Q: What does r2SCAN+rVV10 give for the reaction O-H* + ZrCp(NMe2)3 → O-Zr(C5H5)(NMe2)2* + HNMe2 (first ligand exchange) on silanol-terminated SiO2(101) in the α-cristobalite structure, αOH = 4.9 OH/nm² (single silanols only) (1.63 nm² cell) (remark: not checked against measurements)?
A: The precursor-state adsorption energy before reaction (negative = bound) is -1.15 eV, the reaction energy ΔE, separated reactants → separated products is -1.53 eV, the reaction energy from separated reactants to separated products, best site found is -1.83 eV, the energy of reaction from isolated reactants to adsorbed products, before any product desorbs is -1.50 eV and the energy cost of desorbing the gaseous product from the surface is -0.03 eV.